Relaxed structures from a DFT study of a neutral N atom on Si's site in clean Si(001)-2×1

They can include metastable forms and reference structures, such as a clean host or a free molecule. Learned potentials proposed many of the starting structures, and made any amorphous part.

A slab (H32NSi223, net moment 1 μB), relaxed in r2SCAN+rVV10 with the first 64 atoms held:
256
Lattice="15.3748 0 0 0 15.3748 0 0 0 32.5" pbc="T T F"
H 1.133 1.922 6
H 2.711 1.922 6
H 4.977 1.922 6
H 6.554 1.922 6
H 8.82 1.922 6
H 10.398 1.922 6
H 12.664 1.922 6
H 14.242 1.922 6
H 1.133 5.766 6
H 2.711 5.766 6
H 4.977 5.766 6
H 6.554 5.766 6
H 8.82 5.766 6
H 10.398 5.766 6
H 12.664 5.766 6
H 14.242 5.766 6
H 1.133 9.609 6
H 2.711 9.609 6
H 4.977 9.609 6
H 6.554 9.609 6
H 8.82 9.609 6
H 10.398 9.609 6
H 12.664 9.609 6
H 14.242 9.609 6
H 1.133 13.453 6
H 2.711 13.453 6
H 4.977 13.453 6
H 6.554 13.453 6
H 8.82 13.453 6
H 10.398 13.453 6
H 12.664 13.453 6
H 14.242 13.453 6
Si 0 1.922 6.968
Si 3.844 1.922 6.968
Si 7.687 1.922 6.968
Si 11.531 1.922 6.968
Si 0 5.766 6.968
Si 3.844 5.766 6.968
Si 7.687 5.766 6.968
Si 11.531 5.766 6.968
Si 0 9.609 6.968
Si 3.844 9.609 6.968
Si 7.687 9.609 6.968
Si 11.531 9.609 6.968
Si 0 13.453 6.968
Si 3.844 13.453 6.968
Si 7.687 13.453 6.968
Si 11.531 13.453 6.968
Si 0 0 8.327
Si 3.844 0 8.327
Si 7.687 0 8.327
Si 11.531 0 8.327
Si 0 3.844 8.327
Si 3.844 3.844 8.327
Si 7.687 3.844 8.327
Si 11.531 3.844 8.327
Si 0 7.687 8.327
Si 3.844 7.687 8.327
Si 7.687 7.687 8.327
Si 11.531 7.687 8.327
Si 0 11.531 8.327
Si 3.844 11.531 8.327
Si 7.687 11.531 8.327
Si 11.531 11.531 8.327
Si 1.921 0 9.68
Si 5.765 0 9.688
Si 9.61 0 9.68
Si 13.454 0.001 9.687
Si 1.92 3.843 9.681
Si 5.765 3.843 9.688
Si 9.609 3.843 9.68
Si 13.453 3.844 9.687
Si 1.921 7.686 9.681
Si 5.766 7.687 9.688
Si 9.61 7.687 9.68
Si 13.454 7.687 9.688
Si 1.92 11.532 9.682
Si 5.765 11.532 9.688
Si 9.61 11.532 9.681
Si 13.454 11.532 9.689
Si 1.918 1.921 11.036
Si 5.765 1.921 11.049
Si 9.611 1.921 11.035
Si 13.453 1.923 11.048
Si 1.919 5.764 11.037
Si 5.765 5.764 11.05
Si 9.611 5.765 11.036
Si 13.454 5.765 11.05
Si 1.919 9.608 11.036
Si 5.765 9.609 11.049
Si 9.611 9.609 11.034
Si 13.455 9.609 11.049
Si 1.916 13.454 11.037
Si 9.612 13.454 11.037
Si 13.457 13.456 11.05
Si 5.765 13.454 11.05
Si 0.004 1.921 12.404
Si 3.833 1.921 12.399
Si 7.697 1.921 12.399
Si 11.525 1.922 12.4
Si 0.007 5.763 12.406
Si 3.833 5.762 12.4
Si 7.697 5.764 12.4
Si 11.525 5.763 12.401
Si 0.007 9.608 12.405
Si 3.834 9.609 12.399
Si 7.697 9.609 12.398
Si 11.526 9.609 12.4
Si 0.006 13.46 12.412
Si 3.83 13.454 12.398
Si 7.697 13.456 12.4
Si 11.529 13.455 12.401
Si 0.003 0.01 13.778
Si 3.82 0 13.757
Si 7.698 0.002 13.762
Si 11.521 0.002 13.76
Si 0.015 3.839 13.766
Si 3.833 3.841 13.76
Si 7.707 3.841 13.757
Si 11.526 3.841 13.761
Si 0.007 7.684 13.766
Si 3.824 7.686 13.755
Si 7.698 7.687 13.756
Si 11.519 7.686 13.758
Si 0.012 11.532 13.762
Si 3.829 11.532 13.755
Si 7.707 11.533 13.754
Si 11.53 11.532 13.757
Si 5.754 0.001 15.084
Si 9.613 -0.001 15.143
Si 13.44 0.007 15.115
Si 1.926 3.84 15.15
Si 5.772 3.838 15.086
Si 9.618 3.839 15.143
Si 13.457 3.836 15.102
Si 1.919 7.685 15.148
Si 5.759 7.686 15.082
Si 9.609 7.686 15.14
Si 13.445 7.681 15.101
Si 1.922 11.534 15.144
Si 5.769 11.536 15.078
Si 9.622 11.536 15.135
Si 13.458 11.526 15.102
Si 1.918 0.015 15.157
Si 5.761 1.917 16.436
Si 5.769 5.762 16.426
Si 13.452 5.756 16.449
Si 5.76 9.614 16.419
Si 5.761 13.455 16.428
Si 1.937 1.935 16.543
Si 9.621 1.917 16.515
Si 13.446 1.929 16.475
Si 1.924 5.76 16.518
Si 9.616 5.763 16.508
Si 1.915 9.611 16.512
Si 9.62 9.615 16.498
Si 13.453 9.6 16.453
Si 13.442 13.448 16.452
Si 1.909 13.46 16.51
Si 9.615 13.453 16.512
Si 7.652 1.897 17.812
Si 3.893 5.765 17.829
Si 7.653 5.762 17.818
Si 11.567 5.751 17.845
Si 15.339 5.759 17.841
Si 3.88 9.628 17.819
Si 7.652 9.626 17.794
Si 11.565 9.601 17.845
Si 15.326 13.446 17.842
Si 3.873 13.477 17.816
Si 7.649 13.457 17.818
Si 11.556 1.929 17.879
Si 15.344 1.923 17.858
Si 3.907 1.955 17.873
Si 15.338 9.595 17.852
Si 11.562 13.442 17.856
Si 7.615 3.816 19.149
Si 7.666 7.709 19.139
Si 3.936 0.01 19.196
Si 15.314 3.85 19.213
Si 3.919 7.698 19.157
Si 11.618 7.671 19.197
Si 15.349 7.668 19.215
Si 7.587 11.536 19.165
Si 11.542 11.512 19.22
Si 15.269 11.521 19.202
Si 3.847 11.561 19.165
Si 7.661 15.363 19.192
Si 11.609 15.363 19.219
Si 15.343 15.364 19.205
Si 3.934 3.889 19.251
Si 11.541 3.859 19.251
Si 1.961 0.004 20.432
Si 9.63 7.633 20.408
Si 1.976 7.683 20.435
Si 1.874 11.548 20.424
Si 9.536 11.486 20.436
Si 9.52 3.801 20.47
Si 1.925 3.873 20.452
Si 9.632 15.325 20.456
Si 5.803 7.739 20.587
Si 5.705 11.59 20.615
Si 5.809 0.019 20.666
Si 13.436 3.833 20.678
Si 5.846 3.896 20.716
Si 13.479 7.663 20.679
Si 13.405 11.496 20.694
Si 13.487 15.352 20.686
Si 1.9 9.619 21.74
Si 1.954 1.932 21.754
Si 9.614 1.869 21.79
Si 9.41 5.732 21.776
Si 2.042 5.783 21.809
Si 9.551 9.542 21.762
Si 9.585 13.393 21.785
Si 1.917 13.462 21.773
Si 6.137 5.903 22.032
Si 5.697 9.665 21.967
Si 5.814 1.934 22.076
Si 13.482 1.909 22.076
Si 13.433 5.744 22.081
Si 13.417 9.563 22.104
Si 13.445 13.422 22.089
Si 5.764 13.472 22.072
N 7.852 6.195 22.674
Si 3.769 1.842 23.283
Si 11.444 1.771 23.288
Si 0.154 2.031 23.302
Si 7.826 1.98 23.346
Si 0.149 5.659 23.319
Si 11.307 5.766 23.255
Si 3.985 5.917 23.328
Si 11.342 9.415 23.318
Si 3.716 9.541 23.264
Si 0.109 9.69 23.308
Si 7.657 9.717 23.255
Si 0.108 13.336 23.33
Si 7.778 13.294 23.336
Si 11.405 13.481 23.324
Si 3.735 13.59 23.315
Si 8.459 7.578 23.583
Si 2.981 3.913 24.015
Si 1.044 7.673 24.043
Si 10.493 11.453 24.05
Si 2.848 11.561 24.039
Si 8.716 15.317 24.032
Si 1.007 15.368 24.047
Si 10.542 3.75 24.112
Si 10.569 7.549 24.644
Si 0.748 3.852 24.745
Si 3.284 7.722 24.738
Si 10.928 15.325 24.744
Si 3.232 0.037 24.761
Si 8.305 3.848 24.765
Si 8.265 11.448 24.774
Si 0.63 11.511 24.767

A slab (H32NSi223, net moment 1 μB), relaxed in r2SCAN+rVV10 with the first 64 atoms held:
256
Lattice="15.3748 0 0 0 15.3748 0 0 0 32.5" pbc="T T F"
H 1.133 1.922 6
H 2.711 1.922 6
H 4.977 1.922 6
H 6.554 1.922 6
H 8.82 1.922 6
H 10.398 1.922 6
H 12.664 1.922 6
H 14.242 1.922 6
H 1.133 5.766 6
H 2.711 5.766 6
H 4.977 5.766 6
H 6.554 5.766 6
H 8.82 5.766 6
H 10.398 5.766 6
H 12.664 5.766 6
H 14.242 5.766 6
H 1.133 9.609 6
H 2.711 9.609 6
H 4.977 9.609 6
H 6.554 9.609 6
H 8.82 9.609 6
H 10.398 9.609 6
H 12.664 9.609 6
H 14.242 9.609 6
H 1.133 13.453 6
H 2.711 13.453 6
H 4.977 13.453 6
H 6.554 13.453 6
H 8.82 13.453 6
H 10.398 13.453 6
H 12.664 13.453 6
H 14.242 13.453 6
Si 0 1.922 6.968
Si 3.844 1.922 6.968
Si 7.687 1.922 6.968
Si 11.531 1.922 6.968
Si 0 5.766 6.968
Si 3.844 5.766 6.968
Si 7.687 5.766 6.968
Si 11.531 5.766 6.968
Si 0 9.609 6.968
Si 3.844 9.609 6.968
Si 7.687 9.609 6.968
Si 11.531 9.609 6.968
Si 0 13.453 6.968
Si 3.844 13.453 6.968
Si 7.687 13.453 6.968
Si 11.531 13.453 6.968
Si 0 0 8.327
Si 3.844 0 8.327
Si 7.687 0 8.327
Si 11.531 0 8.327
Si 0 3.844 8.327
Si 3.844 3.844 8.327
Si 7.687 3.844 8.327
Si 11.531 3.844 8.327
Si 0 7.687 8.327
Si 3.844 7.687 8.327
Si 7.687 7.687 8.327
Si 11.531 7.687 8.327
Si 0 11.531 8.327
Si 3.844 11.531 8.327
Si 7.687 11.531 8.327
Si 11.531 11.531 8.327
Si 1.92 0 9.681
Si 5.766 0 9.688
Si 9.61 0 9.68
Si 13.454 0 9.688
Si 1.92 3.844 9.681
Si 5.765 3.843 9.688
Si 9.61 3.844 9.68
Si 13.453 3.844 9.688
Si 1.921 7.687 9.681
Si 5.766 7.687 9.688
Si 9.61 7.687 9.68
Si 13.453 7.687 9.688
Si 1.92 11.531 9.681
Si 5.766 11.531 9.688
Si 9.61 11.532 9.68
Si 13.454 11.532 9.688
Si 1.918 1.922 11.036
Si 5.765 1.921 11.049
Si 9.611 1.922 11.035
Si 13.453 1.922 11.048
Si 1.919 5.765 11.037
Si 5.766 5.765 11.05
Si 9.611 5.766 11.035
Si 13.454 5.766 11.05
Si 1.918 9.609 11.036
Si 5.765 9.61 11.049
Si 9.611 9.61 11.034
Si 13.454 9.609 11.048
Si 1.917 13.453 11.037
Si 5.765 13.453 11.05
Si 9.613 13.453 11.037
Si 13.458 13.453 11.051
Si 0.005 1.921 12.404
Si 3.833 1.922 12.399
Si 7.697 1.92 12.399
Si 11.525 1.922 12.4
Si 0.007 5.765 12.407
Si 3.834 5.765 12.4
Si 7.697 5.766 12.4
Si 11.525 5.766 12.401
Si 0.005 9.608 12.404
Si 3.832 9.61 12.398
Si 7.697 9.61 12.398
Si 11.525 9.61 12.4
Si 0.008 13.453 12.413
Si 3.832 13.454 12.397
Si 7.698 13.454 12.4
Si 11.529 13.453 12.401
Si 0.005 0.005 13.772
Si 3.822 0 13.756
Si 7.699 0 13.76
Si 11.522 0.001 13.759
Si 0.013 3.841 13.765
Si 3.832 3.843 13.757
Si 7.707 3.842 13.756
Si 11.527 3.843 13.76
Si 0.007 7.688 13.766
Si 3.826 7.688 13.756
Si 7.7 7.688 13.757
Si 11.52 7.689 13.758
Si 0.01 11.525 13.77
Si 3.824 11.533 13.755
Si 7.705 11.531 13.757
Si 11.528 11.531 13.76
Si 5.757 0 15.083
Si 13.444 0.003 15.109
Si 1.925 3.84 15.147
Si 5.771 3.841 15.083
Si 9.618 3.841 15.141
Si 13.456 3.842 15.103
Si 1.92 7.689 15.147
Si 5.762 7.69 15.085
Si 9.611 7.691 15.141
Si 13.446 7.689 15.102
Si 5.763 11.534 15.076
Si 9.62 11.534 15.139
Si 13.453 11.527 15.11
Si 9.613 15.372 15.141
Si 1.918 0.005 15.152
Si 1.921 11.526 15.151
Si 5.764 1.921 16.431
Si 5.771 5.764 16.425
Si 13.456 5.767 16.449
Si 5.76 9.617 16.425
Si 5.751 13.451 16.425
Si 1.932 1.927 16.53
Si 9.624 1.917 16.509
Si 13.452 1.926 16.463
Si 1.924 5.764 16.512
Si 9.621 5.766 16.505
Si 1.929 9.603 16.527
Si 9.62 9.615 16.508
Si 13.451 9.603 16.465
Si 1.896 13.453 16.513
Si 9.611 13.452 16.513
Si 13.437 13.453 16.456
Si 7.657 1.902 17.809
Si 3.892 5.763 17.822
Si 7.658 5.767 17.813
Si 11.57 5.763 17.844
Si 15.344 5.767 17.84
Si 3.898 9.602 17.847
Si 7.649 9.636 17.803
Si 3.86 13.449 17.811
Si 7.638 13.45 17.811
Si 3.901 1.934 17.853
Si 11.565 1.921 17.864
Si 15.345 1.921 17.85
Si 11.561 9.608 17.863
Si 15.345 9.606 17.852
Si 11.556 13.452 17.86
Si 15.315 13.456 17.854
Si 7.633 3.829 19.147
Si 7.654 7.712 19.137
Si 11.581 -0.001 19.229
Si 15.307 0.004 19.219
Si 15.325 3.849 19.199
Si 3.913 3.872 19.213
Si 11.581 3.854 19.219
Si 3.953 7.663 19.198
Si 11.612 7.672 19.217
Si 15.367 7.679 19.209
Si 3.854 11.541 19.181
Si 7.595 11.543 19.18
Si 11.545 11.529 19.229
Si 15.276 11.529 19.209
Si 3.893 15.361 19.173
Si 7.633 15.36 19.171
Si 1.929 -0.001 20.432
Si 9.568 3.812 20.435
Si 1.929 3.859 20.447
Si 1.99 7.68 20.447
Si 9.595 7.735 20.419
Si 1.879 11.537 20.437
Si 9.585 15.342 20.448
Si 9.546 11.557 20.455
Si 5.716 11.556 20.635
Si 5.765 15.337 20.621
Si 13.448 0.011 20.713
Si 13.459 3.837 20.67
Si 5.82 3.86 20.662
Si 5.855 7.683 20.656
Si 13.5 7.686 20.672
Si 13.411 11.524 20.699
Si 9.652 5.781 21.688
Si 1.909 1.924 21.754
Si 9.579 1.888 21.764
Si 2.065 5.768 21.796
Si 1.921 9.613 21.761
Si 9.566 9.635 21.77
Si 1.903 13.458 21.772
Si 9.565 13.451 21.813
Si 5.702 1.891 21.974
Si 13.53 5.761 22.049
Si 5.723 9.629 21.998
Si 13.416 1.949 22.116
Si 6.117 5.774 22.074
Si 13.444 9.587 22.095
Si 13.428 13.448 22.101
Si 5.746 13.451 22.07
N 7.952 5.785 22.881
Si 7.677 1.968 23.224
Si 11.454 5.8 23.215
Si 3.722 1.81 23.272
Si 11.333 1.949 23.327
Si 0.114 2.039 23.313
Si 0.204 5.66 23.31
Si 3.972 5.877 23.34
Si 3.738 9.521 23.288
Si 11.373 9.484 23.294
Si 7.703 9.629 23.256
Si 0.124 9.694 23.32
Si 0.096 13.347 23.324
Si 7.752 13.323 23.345
Si 11.385 13.541 23.331
Si 3.717 13.57 23.302
Si 8.619 4.115 23.521
Si 8.615 7.482 23.498
Si 0.986 0.002 24.041
Si 2.962 3.878 24.017
Si 1.065 7.682 24.049
Si 2.858 11.539 24.046
Si 10.503 11.502 24.058
Si 8.651 15.371 24.064
Si 10.712 3.955 24.445
Si 10.692 7.58 24.563
Si 10.869 0.05 24.703
Si 8.279 11.433 24.745
Si 3.212 0.013 24.756
Si 0.738 3.849 24.755
Si 3.303 7.699 24.75
Si 0.637 11.521 24.762
